TaMnB (P-62m, #189) by r2SCAN meta-GGA → tantalum 5d occupation number per atom 3.9, DOS-weighted average of E − EF over occupied Ta 5d states -3.04 eV, manganese 3d occupation number per atom 5.9, DOS-weighted average of E − EF over occupied Mn 3d states -1.75 eV, boron 2p occupation number per atom 2.7, DOS-weighted average of E − EF over occupied B 2p states -3.52 eV
NiRh4Cu (P4/mmm) by r2SCAN meta-GGA → nickel 3d occupation number per atom 8.7, DOS-weighted average of E − EF over occupied Ni 3d states -2.23 eV, rhodium 4d occupation number per atom 8.2, DOS-weighted average of E − EF over occupied Rh 4d states -2.98 eV, copper 3d occupation number per atom 9.7, DOS-weighted average of E − EF over occupied Cu 3d states -2.74 eV
Co4ZnAl5 (P4/mmm) by r2SCAN meta-GGA → cobalt 3d occupation number per atom 8.1, DOS-weighted average of E − EF over occupied Co 3d states -2.03 eV, zinc 3d occupation number per atom 9.9, DOS-weighted average of E − EF over occupied Zn 3d states -8.49 eV, aluminum 3p occupation number per atom 2.4, DOS-weighted average of E − EF over occupied Al 3p states -4.53 eV
WIr2Zn2 (Cmmm) by r2SCAN meta-GGA → tungsten 5d occupation number per atom 4.9, DOS-weighted average of E − EF over occupied W 5d states -3.37 eV, iridium 5d occupation number per atom 8.1, DOS-weighted average of E − EF over occupied Ir 5d states -3.23 eV, zinc 3d occupation number per atom 10, DOS-weighted average of E − EF over occupied Zn 3d states -7.35 eV
CsCuPuS3 (Cmcm, #63) by r2SCAN+rVV10 → cesium 5p occupation number per atom 6.0, centre of gravity of the occupied Cs 5p states with respect to the top of the valence band -8.34 eV, copper 3d occupation number per atom 9.6, centre of gravity of the occupied Cu 3d states with respect to the top of the valence band -2.18 eV, plutonium 6d occupation number per atom 2.5, plutonium 5f occupation number per atom 5.1
EuPb3 (Pm-3m, #221) by r2SCAN meta-GGA → europium 5d occupation number per atom 1.8, DOS-weighted average of E − EF over occupied Eu 5d states -3.31 eV, europium 4f occupation number per atom 6.9, DOS-weighted average of E − EF over occupied Eu 4f states -0.65 eV, lead 6s occupation number per atom 1.6, DOS-weighted average of E − EF over occupied Pb 6s states -8.54 eV
lanthanum aluminate (P-1, #2) by r2SCAN meta-GGA → oxygen 2p occupation number per atom 5.0, centre of gravity of the occupied O 2p states with respect to the top of the valence band -1.62 eV
FePd6Ga (P4/mmm, #123) by r2SCAN meta-GGA → iron 3d occupation number per atom 6.3, DOS-weighted average of E − EF over occupied Fe 3d states -4.08 eV, palladium 4d occupation number per atom 9.3, DOS-weighted average of E − EF over occupied Pd 4d states -2.84 eV, gallium 4s occupation number per atom 1.2, DOS-weighted average of E − EF over occupied Ga 4s states -6.53 eV